Task: estimate the MS2 result for CsKTaCl6 (space group I-4m2).
Answer: formation energy referenced to the Fm-3m phases of Cs2TaCl6 and K2TaCl6 6.341 meV per atom

Q: What does DFT-LDA give for a (110)-oriented cubic V2MoRu surface (space group Fm-3m) (8.5 Å film) (remark: doubtful: it includes the strain energy of another functional's geometry)?
A: The specific surface energy is 3.22 J m⁻².